Compound  System  Method  Shortest Fe-Fe distance in the cluster [Å]  Nearest-neighbour distance to surface S [Å]  net atomic charge summed over the cluster, Bader method [e]  net spin magnetisation of the cluster by Hirshfeld partitioning [Bohr magnetons]  Adhesion energy of the cluster to the support, without cluster relaxation energy (positive = attractive) [eV]
a 4-atom Fe cluster on a free monolayer of MoS2, with one top S in 16 missing  lowest heaped or upright form  r2SCAN+rVV10  2.31  2.28  1.22  12.0  5.95